Q: What does TASK give for an O vacancy near the interface of SiO2 on Si(110) (0.6 Å into the amorphous SiO2 from interface 2, at a site bonded to 2 Si) (remark: one site in one model; shallow levels aren't counted)?
A: The stable charge state throughout the Si band gap is 0.00 e.